Computed values

PBE predicts that β-silicon carbide (remark: doubtful: it includes the strain energy of another functional's geometry) has an energy per atom referenced to the P3m1 structure of 0.55 meV atom⁻¹.